Computed values

compound; space group; system; theory; remark; result
chromium gallium carbide MAX phase; -; -; LDA; -; density of states within about 0.4 eV of the Fermi level 0.933 states/eV per atom
PdSe₃Sn; -; Se-site Bi (next to 3 Pd) in a sheet, 1 of 12 replaced; HSE06; doubtful: the average over energy may be far from the value at the Fermi level itself, and can even change the other way; density of states within about 0.4 eV of the Fermi level 0.229 states/eV per atom
Rh₂Zr (1 0 0) surface; Pnma; 5.5 Å thin film; r²SCAN; -; calculated band gap 0.00 eV
Li2BaSiSSe3; Cm; Te substituting for S, 1 in 8; r²SCANh; doubtful: the cell isn't fully relaxed; "calculated widest gap near the Fermi level 2.988 eV; calculated gap between filled and empty levels 2.988 eV"